r2SCAN+rVV10 predicts that ruthenium(0001)/tantalum nitride (001) (rock salt type) has a contact angle θ of 73.6 degrees and an equilibrium interface separation deq of 2.18 angstrom.

r2SCAN+rVV10 gives platinum(111)/orthorhombic perovskite-type lanthanum gallate (120) (remark: this method failed a lab check: a work of adhesion's change between two substrates) a contact angle θ of 109 degrees.

r2SCAN+rVV10 predicts that Os(0001) on TaN(001) (rock salt structure) has a contact angle θ of 79.2 degrees and an equilibrium interface separation deq of 2.26 angstrom.

r2SCAN+rVV10 gives iridium(111)/rock salt-type titanium nitride (001) a contact angle θ of 88.2 degrees and an equilibrium interface separation deq of 2.23 angstrom.